First-principles data

We ran r2SCAN on HSE06 geometries on a Ga–Mg defect pair (Ga_{Si}–Mg_{Si}) in 4H-silicon carbide (4H polytype, charge 0, spin 3/2, on the hexagonal site of Si and the quasi-cubic site of Si, about Cs symmetry, nucleus: Si with 4 C at 1.82 to 1.89 Å, 1.82 Å from the atom with the most spin, mean of 2 alike) (remark: the isotropic part lacks core polarization) and found that its ²⁹Si a_iso is 10.1 MHz and its axial spin-dipolar term b of the ²⁹Si A-tensor (A∥ = a_iso + 2b) is -0.39 MHz.
We ran r2SCAN on HSE06 geometries on a Bi–Si defect pair (Bi_{Si}–Si_{i}) in diamond cubic silicon (charge 0, spin 1/2, about Cs symmetry, nucleus: Si with 4 Si at 2.35 to 2.43 Å, 3.24 Å from the atom with the most spin, mean of 2 alike) (remark: the isotropic part lacks core polarization) and found that its ²⁹Si a_iso is -83.3 MHz and its axial spin-dipolar term b of the ²⁹Si A-tensor (A∥ = a_iso + 2b) is -1.61 MHz.